r2SCAN on r2SCAN+rVV10 geometries gives P dopant on the N sublattice at the (21-30)-plane 180° domain wall in wurtzite GaN (stepped IDB* (a kink each 2½ cells), propagating through movement of those kinks, net defect charge 0, one defect in each 87 Å² of wall) (remark: not checked against measurements) a barrier for the wall to step through the defect (easier direction) of 0.992 eV, a barrier for the wall to step through the defect (harder direction) of 0.999 eV, a highest overall climb for the wall to pass the defect (easier direction) of 1.294 eV, a highest overall climb for the wall to pass the defect (harder direction) of 1.323 eV and a barrier for the same area of wall without the defect of 1.135 eV. PBEsol on r2SCAN+rVV10 geometries gives substitutional La_Hf defect at the (010) 180° domain wall of Pca2_1 HfO2 (with the tetragonal pattern reversed and the polar layers in register, which is locally Pbca, at -2% biaxial strain across the polar axis, charge -1, defect at (0, 0, 0) of the non-polar parent's cell, one defect per 52 Å² of wall, wall moving with oxygen crossing the cation plane) (remark: not checked against measurements; uncorrected for its images' field, which can attract the wall) a barrier for the wall to step through the defect (easier direction) of 0.691 eV, a barrier for the wall to step through the defect (harder direction) of 0.799 eV, a highest overall climb for the wall to pass the defect (easier direction) of 0.887 eV and a highest overall climb for the wall to pass the defect (harder direction) of 0.948 eV. PBEsol on r2SCAN+rVV10 geometries gives P in place of Hf at the 180° domain wall on (010) in polar orthorhombic (Pca21) Hf0.5Zr0.5O2 (with the tetragonal pattern reversed and the polar layers in register, which is locally Pbca, cations ordered in planes that alternate along c, charge +1, defect at (0, 0, 0) of the non-polar parent's cell, one defect per 53 Å² of wall, wall moving with oxygen crossing the cation plane) (remark: not checked against measurements; the defect partly reverses its neighbours; a lower path may be missing; uncorrected for its images' field, which can attract the wall) a barrier for the wall to step through the defect (easier direction) of 0.823 eV, a barrier for the wall to step through the defect (harder direction) of 1.041 eV, a highest overall climb for the wall to pass the defect (easier direction) of 1.423 eV and a highest overall climb for the wall to pass the defect (harder direction) of 1.423 eV.